r2SCAN run on Cs2AgAs2O7 [No. 8] finished: density = 4.45 g/cm³, energy above competing phases = 47 meV/atom, cohesive energy = 3.87 eV/atom
PBE run on CsIrSe2 [No. 194] finished: volume = 26.3 Å³ per atom
r2SCANh run on Li2CdGeO4 [No. 121] finished: magnetic moment = 0.00 μB per atom
r2SCAN+U run on La2MgMnO6 [No. 148] finished: density = 6.45 g/cm³
HSE06 run on KCo2F6 [No. 216] finished: calculated band gap = 2.21 eV
r2SCAN run on CsTl4F5 [P4/n] finished: density = 7.67 g/cm³, energy above competing phases = 28 meV/atom, cohesive energy = 3.39 eV/atom
r2SCAN run on HfCo2Be [No. 225] finished: largest atomic moment = 0.80 μB, magnetisation = 0.00 T, size of the spin polarisation at Fermi level = 0.0 %, lead of parallel spins over the best other order = -7 meV per magnetic atom
HSE06 run on KNaO [No. 12] finished: calculated least direct gap = 3.27 eV
r2SCAN+rVV10 run on K4BeP2 [No. 166] finished: density = 1.71 g/cm³, energy above competing phases = -55 meV/atom, cohesive energy = 2.61 eV/atom
r2SCANh run on NaLu5Ti2O12 [No. 2] finished: volume = 11.7 Å³ per atom
r2SCAN run on V3NF5 [No. 31] finished: density = 4.13 g/cm³, cohesive energy = 5.27 eV/atom
r2SCAN run on Cu2Mn2GeTe4 [No. 42] finished: volume = 27.4 Å³ per atom
PBEsol run on RbFe2As2 [No. 139] finished: density = 5.84 g/cm³, states at Fermi level = 0.86 per eV per atom
r2SCAN+rVV10 run on CuZrNb2Se6 [No. 193] finished: volume = 20.7 Å³ per atom
HSE06 run on NaTlGa2Se4 [No. 97] finished: calculated least direct gap = 2.85 eV
r2SCAN run on LiAlO2 [No. 122] finished: magnetic moment = 0.00 μB per atom